DFT results

Compound & Space group & Method & QTAIM atomic charge of Ni at the site neighbouring 8 Ga and 6 Ni [e] & QTAIM atomic charge of Ga at the site neighbouring 8 Ni and 6 Ga [e] \\
\hline
NiGa & Pm$\bar{3}$m, cubic & r2SCAN & -0.35 & 0.35 \\